Simulation summary

When a Sn_{As} center in Al6AsP2Sb3 [Cm] (on 1 of 4 sublattice sites) is calculated with SevenNet-l3i5 (machine-learned potential), the substitution energy E_sub is 1.2 eV.
When PbGeSe2 [P21/m] is calculated with optB88-vdW (remark: doubtful: it includes the strain energy of another functional's geometry), the enthalpy of formation is -0.4 eV atom⁻¹.